Within DFT (r2SCAN), La3Ag3Al2 (space group P4/mmm) is found to have a density of 6.62 g cm⁻³, a signed distance to the hull of all other phases (positive above) of 144 meV atom⁻¹, a cohesion energy of 3.70 eV per atom and a D(EF) of 0.41 per eV per atom.

Li2Ba4Hf5Ta6O23 (space group P-3m1) was studied in DFT (r2SCAN), where its magnetic moment per atom equals 0.00 μ_B/atom.

AlMoO3 (space group P63/mmc) was studied in r2SCAN+U, where its density equals 5.37 g cm⁻³ and its signed distance to the hull of all other phases (positive above) equals 15 meV atom⁻¹.

A (311)-oriented surface of FeGeSi (space group Cmce) (spin-paired calculation) was studied in DFT (r2SCAN), where its E_surf equals 1.65 J/m2.

Within DFT (r2SCAN), Sr3ScAs3 (space group Pnma) is found to have a density of 4.22 g cm⁻³ and a cohesion energy of 4.02 eV per atom.

HfTaFe4Sn2 (space group P4/mmm) was studied in DFT (r2SCAN), where its incompressibility equals 143 GPa.

Within r2SCAN+rVV10, Co2NbMoS6 (space group C2/m) is found to have a ΔEf of -0.88 eV per atom.

Within r2SCAN+rVV10, CoGaNb4Te4 (space group Ibam) is found to have a magnetic moment per atom of 0.00 μ_B/atom.

Within DFT (r2SCAN), half-Heusler MnCoSb is found to have an incompressibility of 103 GPa.

Within DFT (r2SCAN), tetragonal scheelite bismuth orthovanadate is found to have an incompressibility of 138 GPa. Measurements on BiVO4 (C2/c) find a bulk modulus of 150 GPa.

Pb2MnO4 (space group P-421c) was studied in r2SCAN+U, where its magnetic moment per atom equals 0.00 μ_B/atom.

CuCdSbSe3 (space group Cc) was studied in r2SCAN+rVV10, where its average volume per atom equals 24.7 Å^3/atom.

MnFeGa2Rh4O12 (space group Pmm2) was studied in r2SCAN+U, where its net magnetic moment per magnetic atom with unconstrained spin directions equals 0.00 Bohr magnetons.

Within r2SCAN+rVV10, Bi2ZrO5 (space group C2) is found to have an average volume per atom of 15.3 Å^3/atom.

A (100)-oriented surface of BeBrF (space group Pbcm) was studied in r2SCAN+rVV10, where its E_surf equals 0.09 J/m2.

Ga(HF2)F2 (space group P21/m) was studied in r2SCAN+rVV10, where its computed direct band gap equals 6.52 eV.

Ag3As2 (space group R-3m) was studied in r2SCAN+rVV10, where its average volume per atom equals 22.4 Å^3/atom.

TaVFe4 (space group F-43m) was studied in DFT (r2SCAN), where its computed energy gap equals 0.00 eV.

Ru2SO6 (space group P212121) was studied in r2SCAN+rVV10, where its magnetic moment per atom equals 0.00 μ_B/atom.

Within DFT (r2SCAN), Cd3CoCr8S16 (space group P63mc) is found to have an average volume per atom of 18.8 Å^3/atom.

Within DFT (r2SCAN), double perovskite Sr2MnMoO6 (space group P21/c) is found to have an elastic shear modulus of 62 GPa and an E of 161 GPa.

Mg8GeSi3O16 (space group Pm) was studied in G0W0 with spin-orbit coupling, where its computed energy gap equals 7.90 eV.

Within r2SCAN+rVV10, LiZnBeAlO4 (space group I-4) is found to have a density of 3.83 g cm⁻³, a signed distance to the hull of all other phases (positive above) of 53 meV atom⁻¹ and a cohesion energy of 5.42 eV per atom.

silicon diphosphate (space group C2/c) was studied in DFT (r2SCAN), where its magnetic moment per atom equals 0.00 μ_B/atom.

Within DFT (r2SCAN), L12 Ni3Pd (space group Pm-3m) is found to have an average volume per atom of 11.7 Å^3/atom.

Within r2SCAN+rVV10, molybdenum monoarsenide (space group P-6m2) is found to have an average volume per atom of 16.0 Å^3/atom.

Within DFT (r2SCAN), a (10-14)-oriented surface of AIS (space group R3m) is found to have an E_surf of 0.35 J/m2.

Within DFT (r2SCAN), Ni2Pd3Ag (space group P4/mmm) is found to have an incompressibility of 168 GPa.

monoclinic arsenic(III) selenide was studied in hybrid DFT (HSE06), where its computed energy gap equals 2.07 eV. As measured, As2Se3 (P21/c) has a band gap of 1.85 eV.

SbSe2 (space group C2/m) was studied in r2SCAN+rVV10, where its density equals 5.34 g cm⁻³ and its cohesion energy equals 2.92 eV per atom.

Within r2SCAN+rVV10, FeIn2Se3S (space group P41) is found to have a density of 5.55 g cm⁻³, a signed distance to the hull of all other phases (positive above) of 34 meV atom⁻¹ and a cohesion energy of 3.66 eV per atom.

MnAg2Au2 (space group C2/m) was studied in DFT (r2SCAN), where its incompressibility equals 119 GPa.